Computed values

Calculations on ordered In0.6Ga0.4Sb0.6As0.4 (Imm2, #44) with DFT (PBEsol) (remark: doubtful: it includes the strain energy of another functional's geometry) yield an E_f of -0.12 eV/atom.